When the point defect Cd(Cu) in Y2CuTe in P21/m, monoclinic (1 in every 8 substituted) is calculated with DFT (r2SCAN), the length of lattice vector a is 4.121 Å, the unit-cell edge length b is 4.372 Å, the c is 11.72 Å, the average distance from the dopant site to its 9 nearest neighbors is 3.077 Å and the lattice volume change on a per-atom basis is 1.647 %.
We ran HSE12+SOC on Sc2In2GaN5 in C2/m, monoclinic and found that its theoretical energy gap is 2.89 eV.
We ran DFT-PBEsol on Ba2Sr2N2FBr in P2/m, monoclinic (remark: doubtful) and found that its harmonic mean of the directional hole effective masses is 2.030 m_e.
When the point defect Co(Fe) in LaFeSn3 in I4mm, tetragonal (1 in every 5 substituted) is calculated with AM05 (remark: doubtful: it includes the strain energy of another functional's geometry), the substitution energy is -0.50 eV.
When the point defect Cl(S) (3-fold site) in marrite (AgPbAsS3) (1 in every 12 substituted) is calculated with DFT (r2SCAN), the substitution energy is -0.21 eV.
When the (10-10) surface of KRhTe2 in P-3m1 (17.7 Å film) is calculated with HSE03+SOC, the valence band maximum below the vacuum level is 3.91 eV.
When a neutral Y vacancy (site 1 of 2) in Y8Si5As in I-4 (28-atom cell) is calculated with DFT (r2SCAN), the average outward relaxation of the first-neighbor shell around the defect is -0.023 Å and the maximum host-atom displacement Δr_max is 0.371 Å.
We ran SOGGA on FeIr4Co3 in I4/mmm, tetragonal and found that its DOS within ~0.4 eV of EF is 1.375 states/eV per atom, its spin polarisation in the vicinity of the Fermi level is -4.60 % and its largest single-site spin moment (m_max) is 2.380 μB.
We ran hybrid DFT (HSE06) on the point defect Nb(Hf) in MgSc2HfO6 in R3, rhombohedral (1 in every 4 substituted) and found that its theoretical largest Eg near the Fermi energy is 3.725 eV, its theoretical energy of the lowest unoccupied state relative to the highest occupied state is 1.819 eV, its total spin magnetic moment of the cell is 1 μB and its largest single-site spin moment (m_max) is 0.673 μB.
We ran optB88-vdW on Ga2Al3N4P in R3m, rhombohedral and found that its DOS within ~0.4 eV of EF is 0.073 states/eV per atom.
We ran rMS-RPBEl on InBiO4 in P2/c, monoclinic (remark: doubtful) and found that its theoretical largest Eg near the Fermi energy is 1.202 eV.
We ran DFT (r2SCAN) on the point defect Zn(Ag) in a sheet of Ag2HfCl6 (1 in every 8 substituted) and found that its valence band maximum below the vacuum level is 4.33 eV.
We ran hybrid DFT (HSE06) on the (311) surface of Mg2Si in Fm-3m (22.9 Å film) and found that its electron affinity χ is 3.52 eV.
We ran DFT (r2SCAN) on the neutral point defect Ta(Nb) (next to 4 Mo and 4 Nb) in TaNb2Mo3 in Pmma, orthorhombic (24 atoms per supercell, pure elements as reference) and found that its formation energy is -0.04 eV.
When the point defect Co(V) in TiVCl6 in C2/m, monoclinic (1 in every 4 substituted) is calculated with r2SCAN+rVV10, the length of lattice vector a is 6.114 Å, the unit-cell edge length b is 10.60 Å, the c is 5.868 Å, the average distance from the dopant site to its 6 nearest neighbors is 2.409 Å and the lattice volume change on a per-atom basis is -0.338 %.
When the point defect Si(N) (6-fold site) in wurtsalt ZnZrN2 (1 in every 18 substituted) is calculated with HISS, the theoretical largest Eg near the Fermi energy is 1.362 eV, the theoretical energy of the lowest unoccupied state relative to the highest occupied state is 1.362 eV, the total spin magnetic moment of the cell is 1 μB and the largest single-site spin moment (m_max) is 0.297 μB.
We ran DFT-PBEsol on Zn substituting for Sn in LaIrSn in P31m (1 in 9) and found that its substitution energy is 1.10 eV.
When the neutral point defect Va(Al) (14-fold site) in NdFe4Al8 in I4/mmm, tetragonal (26 atoms per supercell, pure elements as reference) is calculated with DFT-PBEsol, the formation energy is 2.61 eV.
We ran HISS on a (101) slab of Nb3B2 in P4/mbm, tetragonal (t_film = 7.2 Å) and found that its DOS within ~0.2 eV of EF is 0.351 states/eV per atom.
We ran DFT-PBEsol on Zr2MoB6 in P6/mmm, hexagonal and found that its volume per atom is 9.5 Å3/atom.
We ran hybrid DFT (HSE06) on the (110) surface of ScPd2Pb in Fm-3m (4.7 Å film) (remark: doubtful: it includes the strain energy of another functional's geometry) and found that its surface energy is 0.96 J/m^2.
When the (101) surface of Ag2Cu in P4/nmm (8.2 Å film) is calculated with HISS, the WF is 4.23 eV.
We ran DFT (r2SCAN) on MnNi3Ga2 in P-3m1 and found that its polycrystalline shear wave velocity is 2.210 km/s and its Debye temperature (elastic) is 324.4 K.
When Zr2Ti2Fe2As3 in Amm2, orthorhombic is calculated with PET-OMat-S (machine-learned potential) (remark: doubtful: it relaxed to a cell whose proportions differ from the given one's by over 8%), the incompressibility is 139 GPa.
We ran rVV10 on Sb3AsS6 in P21/m, monoclinic and found that its length of lattice vector a is 11.65 Å, its unit-cell edge length b is 3.855 Å, its c is 11.86 Å, its ρ is 4.097 g/cm³, its mean nearest-neighbour distance is 2.532 Å and its angle between the a and c axes of the conventional cell is 105.7 °.
We ran TM on the neutral point defect Pb(i) in PbPoMnO6 in P312, trigonal (27-atom supercell) and found that its total spin magnetic moment of the cell is 6.999 μB and its largest single-site spin moment (m_max) is 2.525 μB.
When the point defect N(O) (5-fold site) in gadolinium aluminate (GdAlO3) in Imma, orthorhombic (1 in every 24 substituted) is calculated with vdW-DF2, the total spin magnetic moment of the cell is 55 μB and the largest single-site spin moment (m_max) is 6.759 μB.
When V2MoMn in Pmma, orthorhombic is calculated with DFT-PBEsol, the Debye temperature (elastic) is 506.7 K.
We ran HSEsol on a (001) slab of potassium tetrachloroferrate(III) (KFeCl4) in P21/c, monoclinic (t_film = 9.7 Å) and found that its largest single-site spin moment (m_max) is 4.013 μB.
We ran MS1 on a (110) slab of TaNbW2 in Fm-3m, cubic (t_film = 11.3 Å) (remark: doubtful: it includes the strain energy of another functional's geometry) and found that its surface energy is 3.01 J/m^2.
When a (010) slab of YRuSi in Pnma, orthorhombic (t_film = 8.6 Å) is calculated with r2SCAN+rVV10, the DOS within ~0.2 eV of EF is 0.669 states/eV per atom.
We ran DFT (r2SCAN) on a (010) slab of silicon carbide (SiC) in Amm2, orthorhombic (t_film = 6.3 Å) and found that its surface energy is 2.68 J/m^2. In experiments on SiC (phase not stated), the mean surface energy is 2.8 J/m² (ceramic).